First-principles data

shorted metal-ferroelectric-metal structure of Pca2_1 Hf0.5Zr0.5O2(111) with Ru(0001) as top and bottom electrodes, 8 cation planes thick, ordered alloy, hcp Ru strained to fit the film, abrupt single-domain model, polarization counted from cubic fluorite / r2SCAN+rVV10 (remark: not checked against measurements) / out-of-plane zero-field polarization of the structure in the film's middle (counted from cubic fluorite) 34.0 μC/cm² / electric displacement field in the film's middle 34.5 μC/cm² / out-of-plane strain in the film's middle (relative to the bulk at the same in-plane lattice) 0.0 % / mean out-of-plane polar cation-anion offset in the bulk 0.17 Å
Ni(EtCp)2 adsorbed on Al/Ni-terminated NiAl(110) / optB88-vdW//rev-vdW-DF2 (remark: the same calculation in rev-vdW-DF2 missed its lab check) / adsorption energy (negative if bound) -1.14 eV / formation energy (against Ni(s), CH4(g) and H2(g)) 13.92 eV
the gas-phase reaction MoOF4 + SiH(NH2)3 → MoH(OSi(NH2)3)F4, second reactant: a molecular model of a hydride on nitride; surface modeled: silicon nitride / PBE0-D3(BJ)//ωB97X-D3(BJ) (remark: not checked against measurements; another of the model's groups binds in the highest saddle, which may lie too low) / activation enthalpy at 298 K (from separated reactants, singlet path) 52.1 kJ/mol
GaN(0001) surface with 3/4 ML OH and 1/4 ML H2O atop Ga, after substitution of Br for 1.0 OH per nm², 1.05 nm² cell / r2SCAN+rVV10 (remark: from a provisional projection; the polar slab has an unscreened field; the starting surface has a lower form) / mean Br-Ga ICOHP (added Br bonded to 1 Ga) -5.82 eV / mean Br-Ga bond order ICOBI (added Br bonded to 1 Ga) 0.80
gas-phase reaction HfCpCl3 + SiCl(OSiH3)3 → HfCl4 + Si(OSiH3)3(cyclo[CHCHCHCHCH]), second reactant: a molecular model of a chloride; surface modeled: silica / ωB97X-D3(BJ) / Hf-C distance (reacting bond in the first reactant) 2.47 Å / Hf-C Mayer bond order (reacting bond in the first reactant) 1.82 / Hirshfeld charge on the Hf in the first reactant 0.56 e / Si-Cl distance (reacting bond in the second reactant) 2.06 Å / Si-Cl Mayer bond order (reacting bond in the second reactant) 1.12 / Hirshfeld charge on the Si at the reaction site in the second reactant 0.57 e
amorphous phase of InGaZnO4 (3 K/ps quench), O atom (bonded to 2 In and 2 Zn at 1.98 to 2.29 Å), defect-free, quenched sample 8 / LAK on r2SCAN geometries (remark: such values missed their lab check; a learned potential made the glass) / quadrupole coupling C_Q of ¹⁷O 1.47 MHz
LaF3(0001), ligand transfer F* + SiCl4 → Cl* + SiFCl3, which hands Cl to a top La atom (originally bonded to 9 F; already with 1 Cl in place of as many F), 1.33 nm² cell / HSE06-D3(BJ)//r2SCAN+rVV10 (remark: not checked against measurements) / adsorption energy before reaction (negative if bound) -0.76 eV
WCl6 on clean monoclinic ZrO2(-111), coverage 0.75 per nm², intact / HSE06-D3//r2SCAN+rVV10 (remark: not checked against measurements; at best metastable, as a reacted form is lower in r2SCAN+rVV10; a bond of the surface opens) / adsorption energy (negative if bound) -2.31 eV
bare, unpassivated (0001) surface of the α polymorph of Al2O3, O atom (bonded to C and Si, and to Al of the surface) of intact adsorbed Si(OEt)4, coverage 0.73 per nm² / r2SCAN ΔSCF on r2SCAN+rVV10 geometries (remark: not checked against measurements) / core-level O 1s binding-energy shift (relative to O bonded to C and Si in gaseous Si(OEt)4) 1.39 eV / initial-state part of the O 1s shift (relative to O bonded to C and Si in gaseous Si(OEt)4) 2.43 eV / final-state (screening) part of the O 1s shift (relative to O bonded to C and Si in gaseous Si(OEt)4) -1.04 eV
diamond (carbon), Pt at an interstitial site / r2SCAN with HSE06 band edges (remark: a lower state may be missing; spin-orbit coupling matters here, and is left out; less sure for a partly filled d or f shell; a charge may not be stable; the host's gap may be too narrow; not converged with the cell's size) / transition level above valence band (-1/-2) 5.09 eV / transition level below conduction band (-1/-2) 0.21 eV
amorphous 2:1:1 indium-gallium-zinc oxide, O atom (bonded to 2 In and 2 Zn; 3.09 Å from the defect) at an O vacancy holding one H (charge -1; as H on metal; the missing O was bonded to 2 In and 2 Zn; nearest metals Zn at 1.5 Å, In at 2.1 Å, In at 2.2 Å, Zn at 2.4 Å and In at 3.4 Å) / HSE06 on r2SCAN geometries (remark: such values missed their lab check; a learned potential made the glass; it may ionize in a larger cell; metals trap two of the electrons, and in HSE06 such forms are almost never as stable as charge +1) / quadrupole coupling C_Q of ¹⁷O -2.31 MHz
S migration toward the Al-terminated (100) face of RuAl from below, 1.4 S atoms/nm², from its most stable site up to 2.15 Å deep to that on the surface / RPBE + harmonic transition-state theory on rescaled rev-vdW-DF2 geometries and vibrations (remark: not checked against measurements; a host atom moved far off its site; metastable, as a structure with a displaced host atom lies over 1 eV lower; the saddle leads to a state with a displaced host atom) / log10 of the rate constant in s⁻¹ (200 °C) 6.3 / log10 of the rate constant in s⁻¹ (300 °C) 7.4 / log10 of the rate constant in s⁻¹ (400 °C) 8.2
porous organosilicate glass (SiCOH) with a CH3:Si ratio of 2:3 (Si27C18O45H54 model), one HF molecule, at one cell's bottleneck, centred 2.26 Å from the nearest atom of the undisturbed glass, closest contact H to H 2.10 Å / r2SCAN+rVV10 (remark: not checked against measurements; the glass is a bond-switching model; one of the path's saddles is unconfirmed, so the barrier may be too low; a lower path may be missing) / barrier to permeation (highest point of the easiest path through the glass, relative to the free gas) -0.28 eV / barrier to diffusion (highest point of the easiest path through the glass, relative to the lowest site) 0.23 eV / zero-point correction to the barrier to permeation 0.03 eV
monoclinic HfO2 [P21/c], Ni on Hf's site, charge +1, spin 1/2, about C1 symmetry, nucleus: O with 1 Ni at 1.87 Å and 3 Hf at 2.18 to 2.31 Å, 3.82 Å from the atom with the most spin / PBEsol on HSE06 geometries (remark: a lower, rearranged state exists; the ground state is unsure) / isotropic ¹⁷O hyperfine coupling a 3.84 MHz / axial ¹⁷O hyperfine coupling b (A∥ = a + 2b) 2.74 MHz / quadrupole coupling eQVzz/h of ¹⁷O -6.43 MHz / net spin on the atom (in its Voronoi cell) -0.007 electrons
the gas-phase ion-pair formation e⁻ + TiCl(NH2)2 → Ti(NH2)2⁺ + Cl⁻ + e⁻ / CCSD(T)//ωB97X-D3(BJ) (remark: not checked against measurements) / thermochemical threshold energy at 0 K 8.02 eV
monoclinic HfO2(001) on amorphous SiO2, Hf atom (bonded to 6 O at 2.00 to 2.67 Å and 1 H at 2.15 Å; bonded to the added H; 1.2 Å into the monoclinic HfO2 from the interface) at an O vacancy with added 2 H (charge +2; 0.1 Å into the monoclinic HfO2 from the interface) in a stack / PBEsol ΔSCF on HSE06 geometries (remark: atoms' shifts narrowly missed their lab check; one small model of the interface; the frozen core made Hf's shifts 21% too large in test molecules) / core-level Hf 4f binding-energy shift (relative to the same atom without the defect) 0.66 eV / initial-state part of the Hf 4f shift (relative to the same atom without the defect) 0.72 eV / final-state (screening) part of the Hf 4f shift (relative to the same atom without the defect) -0.06 eV
isolated Mg⁰–Sn⁰ atom pair, lowest electronic state found, head-on collision, by centre-of-mass energy / scalar-relativistic LDA (remark: not checked against measurements) / distance of closest approach (at 1 eV) 2.023 Å / distance of closest approach (at 3 eV) 1.868 Å / distance of closest approach (at 10 eV) 1.595 Å / distance of closest approach (at 30 eV) 1.298 Å / distance of closest approach (at 100 eV) 1.005 Å / distance of closest approach (at 300 eV) 0.767 Å
Al3Nb (niobium trialuminide) [I4/mmm], D022 structure / r2SCAN + defect scattering theory (remark: not checked against measurements; only the initial slope, as a whole at.% may add far less; may not be converged with the cell's size) / residual resistivity per at.% of excess Nb (dilute limit, with Nb on Al's site as the compensating defect, at the 2b Al site) 136 μΩ cm
Ru(0001) surface with a monolayer of hydrogen adsorbed at fcc hollow sites, N atom (in C11H24N3Zr, which has no bond to the surface; bonded to H, 2 C and Zr) of reacted ZrCp(NMe2)3 (turned into C11H24N3Zr (with H from the slab, with no bond to the surface)), coverage 0.99 per nm² / r2SCAN ΔSCF on r2SCAN+rVV10 geometries (remark: not checked against measurements; other products may be lower; the hole is probably overscreened in this small cell; a charge-transfer final state, so the main line may lie higher) / core-level N 1s binding-energy shift (relative to N bonded to 2 C and Zr in gaseous ZrCp(NMe2)3, after adding the adsorbate-free surface's work function) 2.79 eV / final-state (screening) part of the N 1s shift (relative to N bonded to 2 C and Zr in gaseous ZrCp(NMe2)3, after adding the adsorbate-free surface's work function) -1.18 eV
an isolated pair of neutral V and Ba atoms, lowest electronic state found, relative to the separate atoms / scalar-relativistic CCSD(T) (remark: not checked against measurements) / interaction energy (1 Å apart) 169.9 eV / interaction energy (1.1 Å apart) 110.7 eV / interaction energy (1.2 Å apart) 74.06 eV / interaction energy (1.3 Å apart) 49.42 eV / interaction energy (1.8 Å apart) 6.159 eV
CF3COOH adsorbed on Si(100)-(2×1) with one OH and one H per dimer, all OH on the same side of the row, coverage 0.85 per nm², intact / ωB97M-V//r2SCAN+rVV10 (remark: not checked against measurements; at best metastable, as a reacted form is lower in r2SCAN+rVV10) / adsorption energy (negative if bound) -0.80 eV
clean Mo(110) + 4.8 H/nm², recoil ejection of H from the surface, kick along the outward normal to the H atom, which has 3 H-Mo bonds to the surface and is outermost, 0.84 nm² cell at 0 K, one trajectory after a recoil of 3.246 eV / r2SCAN molecular dynamics / magnetic moment within the H's atomic spheres (at 2.22 fs) 0.00 μB / magnetic moment within the H's atomic spheres (at 4.79 fs) 0.00 μB / magnetic moment within the H's atomic spheres (at 7.56 fs) 0.00 μB / magnetic moment within the H's atomic spheres (at 12.47 fs) 0.31 μB / magnetic moment within the H's atomic spheres (at 19.79 fs) 0.36 μB
V2N (divanadium nitride) [P-31m], Cu dopant on a vanadium site / RPBE on r2SCAN geometries (remark: not checked against measurements) / solution energy (against bulk Cu and bulk V) 2.63 eV
gas-phase reaction AsH2(OEt) → AsH + EtOH / ωB97M(2)//PBE0-D3(BJ) (remark: not checked against measurements; the products need a change of spin) / activation enthalpy at 298 K (one step) 212.5 kJ/mol